DFT results

Ru$_2$Al$_3$ [I4/mmm], at stoichiometry
functional: RPBE + transition-state theory with r²SCAN vibrations
remark: the same calculation in r2SCAN missed its lab check on diffusion in compounds; a lower path may exist; uses lower magnetic states in which it wasn't relaxed
E$_a$ of Al net-transport diffusivity (not tracer) at 300 °C, ∥ c: 3.84 eV
log10 D_Al (cm²/s) at 100 °C, ∥ c, net transport, not tracer: -52.2
log10 D_Al (cm²/s) at 300 °C, ∥ c, net transport, not tracer: -34.1
log10 D_Al (cm²/s) at 400 °C, ∥ c, net transport, not tracer: -29.1

Cu$_3$Al [Pmmn], 0.2 at.% Cu excess, a < b
functional: PBEsol + transition-state theory with r²SCAN vibrations
remark: the same calculation in r2SCAN missed its lab check on diffusion in compounds; leaves out a mechanism that could be faster; a lower path may exist
-d ln D/d(1/k$_{BT}$) at 300 °C, D being the net-transport (not tracer) diffusivity of Al along b: 2.58 eV
log10 of the mass-transport (non-tracer) diffusion coefficient of Al along the b axis in cm²/s at 100 °C: -32.7
log10 of the mass-transport (non-tracer) diffusion coefficient of Al along the b axis in cm²/s at 300 °C: -21.6
log10 of the mass-transport (non-tracer) diffusion coefficient of Al along the b axis in cm²/s at 400 °C: -18.3

CuAl$_2$ [I4/mcm], at stoichiometry
functional: RPBE + transition-state theory with r²SCAN vibrations
remark: the same calculation in r2SCAN missed its lab check on diffusion in compounds; a lower path may exist
E$_a$ of Al net-transport diffusivity (not tracer) at 300 °C, ∥ c: 1.71 eV
log10 D_Al (cm²/s) at 100 °C, ∥ c, net transport, not tracer: -24.3
log10 D_Al (cm²/s) at 300 °C, ∥ c, net transport, not tracer: -16.3
log10 D_Al (cm²/s) at 400 °C, ∥ c, net transport, not tracer: -14.1

RhAl [Pm-3m], 0.2 at.% excess Rh
functional: RPBE + transition-state theory with r²SCAN vibrations
remark: the same calculation in r2SCAN missed its lab check on diffusion in compounds; a lower path may exist
E$_a$ of the net-transport (non-tracer) diffusivity of Al at 300 °C: 1.94 eV
log₁₀(D / cm² s⁻¹) for net Al transport at 100 °C (non-tracer): -29.6
log₁₀(D / cm² s⁻¹) for net Al transport at 300 °C (non-tracer): -20.5
log₁₀(D / cm² s⁻¹) for net Al transport at 400 °C (non-tracer): -17.9

AuAl [P2$_1$/m], stoichiometric, monoclinic cell with β = 92°
functional: PBEsol + transition-state theory with r²SCAN vibrations
remark: the same calculation in r2SCAN missed its lab check on diffusion in compounds; a lower path may exist
-d ln D/d(1/k$_{BT}$) at 300 °C, D being the net-transport (not tracer) diffusivity of Al along b: 1.67 eV
log10 of the mass-transport (non-tracer) diffusion coefficient of Al along the b axis in cm²/s at 100 °C: -23.9
log10 of the mass-transport (non-tracer) diffusion coefficient of Al along the b axis in cm²/s at 300 °C: -16.0
log10 of the mass-transport (non-tracer) diffusion coefficient of Al along the b axis in cm²/s at 400 °C: -13.8

PtAl$_2$ [Fm$\bar{3}$m], at stoichiometry
functional: RPBE + transition-state theory with r²SCAN vibrations
remark: the same calculation in r2SCAN missed its lab check on diffusion in compounds; a lower path may exist
E$_a$ of the net-transport (non-tracer) diffusivity of Al at 300 °C: 1.74 eV
log₁₀(D / cm² s⁻¹) for net Al transport at 100 °C (non-tracer): -25.0
log₁₀(D / cm² s⁻¹) for net Al transport at 300 °C (non-tracer): -16.7
log₁₀(D / cm² s⁻¹) for net Al transport at 400 °C (non-tracer): -14.5

Cu2Al3 [P-3m1], stoichiometric crystal
functional: r²SCAN + transition-state theory with r²SCAN vibrations
remark: this method missed its lab check on diffusion in compounds; a lower path may exist
activation energy for net-transport (non-tracer) diffusion of Al in the basal plane at 300 °C: 1.30 eV
log10 of the mass-transport (not tracer) diffusion coefficient of Al in cm²/s at 100 °C in the basal plane: -19.3
log10 of the mass-transport (not tracer) diffusion coefficient of Al in cm²/s at 300 °C in the basal plane: -13.2
log10 of the mass-transport (not tracer) diffusion coefficient of Al in cm²/s at 400 °C in the basal plane: -11.5
frequency factor D$_0$ for net aluminum transport perpendicular to the c axis (not tracer diffusion): 0.02 cm²/s
activation volume of the non-tracer, net-transport diffusivity of Al within the ab plane: 0.94 atomic volumes

Al$_2$Ca [Fd$\bar{3}$m], 0.2 at% Ca above stoichiometry
functional: r²SCAN + transition-state theory with r²SCAN vibrations
remark: this method missed its lab check on diffusion in compounds; a lower path may exist
E$_a$ of the net-transport (non-tracer) diffusivity of Al at 300 °C: 1.54 eV
log₁₀(D / cm² s⁻¹) for net Al transport at 100 °C (non-tracer): -23.2
log₁₀(D / cm² s⁻¹) for net Al transport at 300 °C (non-tracer): -16.0
log₁₀(D / cm² s⁻¹) for net Al transport at 400 °C (non-tracer): -14.0
pre-exponential factor of the net-transport (not tracer) diffusion coefficient of Al: 0.004 cm²/s
activation volume for net-transport (non-tracer) diffusion of Al: 0.80 atomic volumes

Al$_3$Zr [I4/mmm], tetragonal D0_23, Al excess of 0.2 at.%
functional: r²SCAN + transition-state theory with r²SCAN vibrations
remark: this method missed its lab check on diffusion in compounds; a lower path may exist
activation energy for net-transport (non-tracer) diffusion of Al in the basal plane at 300 °C: 2.37 eV
log10 of the mass-transport (not tracer) diffusion coefficient of Al in cm²/s at 100 °C in the basal plane: -33.6
log10 of the mass-transport (not tracer) diffusion coefficient of Al in cm²/s at 300 °C in the basal plane: -22.4
log10 of the mass-transport (not tracer) diffusion coefficient of Al in cm²/s at 400 °C in the basal plane: -19.3
frequency factor D$_0$ for net aluminum transport perpendicular to the c axis (not tracer diffusion): 0.03 cm²/s
activation volume of the non-tracer, net-transport diffusivity of Al within the ab plane: -0.05 atomic volumes

Al$_2$Sc [Fd$\bar{3}$m], 0.2 at% Sc above stoichiometry
functional: PBEsol + transition-state theory with r²SCAN vibrations
remark: the same calculation in r2SCAN missed its lab check on diffusion in compounds; a lower path may exist
E$_a$ of the net-transport (non-tracer) diffusivity of Al at 300 °C: 1.51 eV
log₁₀(D / cm² s⁻¹) for net Al transport at 100 °C (non-tracer): -22.7
log₁₀(D / cm² s⁻¹) for net Al transport at 300 °C (non-tracer): -15.6
log₁₀(D / cm² s⁻¹) for net Al transport at 400 °C (non-tracer): -13.7

Al$_3$Nb [I4/mmm], Nb-rich by 0.2 at.%, D0_22 phase
functional: r²SCAN + transition-state theory with r²SCAN vibrations
remark: this method missed its lab check on diffusion in compounds; leaves out a mechanism that could be faster; a lower path may exist
activation energy for net-transport (non-tracer) diffusion of Al in the basal plane at 300 °C: 2.66 eV
log10 of the mass-transport (not tracer) diffusion coefficient of Al in cm²/s at 100 °C in the basal plane: -37.8
log10 of the mass-transport (not tracer) diffusion coefficient of Al in cm²/s at 300 °C in the basal plane: -25.2
log10 of the mass-transport (not tracer) diffusion coefficient of Al in cm²/s at 400 °C in the basal plane: -21.7
frequency factor D$_0$ for net aluminum transport perpendicular to the c axis (not tracer diffusion): 0.02 cm²/s
activation volume of the non-tracer, net-transport diffusivity of Al within the ab plane: 0.86 atomic volumes

Mo$_3$Al [Pm$\bar{3}$n], 0.2 at% Al above stoichiometry
functional: PBEsol + transition-state theory with r²SCAN vibrations
remark: the same calculation in r2SCAN missed its lab check on diffusion in compounds; a lower path may exist
E$_a$ of the net-transport (non-tracer) diffusivity of Al at 300 °C: 5.52 eV
log₁₀(D / cm² s⁻¹) for net Al transport at 100 °C (non-tracer): -76.9
log₁₀(D / cm² s⁻¹) for net Al transport at 300 °C (non-tracer): -50.9
log₁₀(D / cm² s⁻¹) for net Al transport at 400 °C (non-tracer): -43.7